Simulation summary

| crystal | system | theory | remark | Zn 1s binding energy shift in the initial-state approximation, relative to the Zn mean in the pristine film [eV] |
|---|---|---|---|---|
| InGaZnO4 (amorphous) | Zn atom (neighbours O at 1.87, 1.99, 2.06, 2.08 and 2.26 Å; nearest metal Ga at 2.90 Å), pristine, quenched model 5 | DFT-r2SCAN | not checked against measurements; a learned potential made the glass | -0.27 |